We ran PBEsol on interstitially dissolved F at the (103)[010] symmetric tilt boundary in C11b WSi2 (1 solute atom per 1.00 nm²) (remark: not checked against measurements) and found that its Rice-Wang change in work of separation per solute atom, solute at its most stable site on either fracture surface (negative if embrittling) is -5.01 eV.
We ran RPBE on interstitial F at the Si-terminated CoSi2(111)/Ta-terminated WC-type TaN(0001) coincidence interface (Γ = 1/0.86 atoms/nm², 7:12 interface supercell, twisted by 10.9°, TaN lattice strained -2.2% and -2.2%) (remark: the same calculation in r2SCAN missed its lab check; an idealized interface, with no sites tried inside the TaN; the conductor would break within itself first) and found that its Δ(2γ_int) per solute atom in the Rice-Wang model, solute on the TaN fracture surface (negative = embrittling) is -3.24 eV.